Computed values

TiNb4Te8 (P63/mmc, No. 194), (10-10) slab | r2SCAN+rVV10 | surface energy 0.7 J/m²
MnTe2O5 (P42/nbc), (211) surface | r2SCAN+U | surface energy 0.6 J/m²